First-principles data

Calculations on a Zn atom (bonded to 4 O; 3.18 Å from the defect) at an O vacancy (charge 0; the missing O was bonded to 2 Ga and 1 Zn; nearest metals Zn at 1.5 Å, Ga at 1.9 Å, Ga at 2.4 Å, Zn at 3.2 Å and Zn at 3.4 Å) in amorphous Ga-Zn-O with Ga:Zn = 1:2 with LAK on r2SCAN geometries (remark: such values missed their lab check; a learned potential made the glass) yield a QCC C_Q for Zn-67 of 35.1 MHz.
Calculations on a Zn atom (bonded to 4 O; 3.13 Å from the defect) at an O vacancy (charge 0; the missing O was bonded to 5 Zn; nearest metals Zn at 1.9 Å, Zn at 2.0 Å, Zn at 2.1 Å, Zn at 2.4 Å and Zn at 2.6 Å) in amorphous Ga-Zn-O with Ga:Zn = 1:5 with LAK on r2SCAN geometries (remark: such values missed their lab check; a learned potential made the glass) yield a QCC C_Q for Zn-67 of 20.6 MHz.